G0W0+BSE run on GaPbIO6 [P312] finished: binding energy of the lowest direct exciton = 0.528 eV, energy of the lowest bright exciton = 4.342 eV, refractive index at 589 nm with excitons = 2.009